Cu5Bi6O12 [P-1]
functional: r2SCAN+U+rVV10
remark: the magnetic order is undecided
highest magnetic moment on any atom: 0.67 Bohr magnetons
magnetization: 0.03 T
min(E_non-FM) − EFM: -1 meV per magnetic atom

Nb24O25 [P4/mmm]
functional: DFT-r2SCAN
elastic shear modulus: 129 GPa
Young's modulus of elasticity: 331 GPa

Sn2Sr2Li2Te5 [P-3m1], H_i
functional: the study of a defect (r2SCAN+rVV10, against HSE06's band edges)
defect formation energy at mid-gap under the most favorable growth conditions: 1.52 eV

In2Tl2SiSe6 [I4/mcm]
functional: r2SCAN+rVV10
E_f: -0.6 eV/atom